Calculated properties

HSE06+BSE run on ordered Mg0.75Zn0.25O (C2/m), -1.6% isotropic strain within the (010) plane finished: refractive index at 589 nm with excitons = 1.892
DFT (LDA) run on CdHgSeTe (P3m1) (remark: doubtful: it includes the strain energy of another functional's geometry) finished: energy of formation = -0.28 eV/atom